DFT results

Crystal; System; Theory; Remark; IR band intensity per simulation cell (electric field along the surface normal) [km/mol]
SiO₂(101) (α-cristobalite, 4.9 single silanols/nm²); band of the bend of OH bonded to Si (one mode per cell) at the reacting site after the step O-Hf(C5H5)(NMe2)(OH)* + H2O → O-Hf(C5H5)(OH)2* + HNMe2 (earlier: HfCp(NMe2)3 binds at O-H and loses NMe2 as HNMe2, then H2O replaces the grafted group's NMe2 with OH, releasing HNMe2), 1.6 nm² cell; rev-vdW-DF2; "not checked against measurements; the product may have lower forms"; 54
otherwise H-terminated Si(001)-2×1; "band of the rock of GeH3 bonded to Ge (mixed with the rock of GeH3 bonded to Si; 2 modes per cell) at the reacting site after the step Ge2H6(g) → GeH3* + GeH3* (at the two atoms of one dimer (bare Si and bare Ge)), 2.4 nm² cell"; r²SCAN+rVV10; "not checked against measurements; the product may have lower forms"; 0.0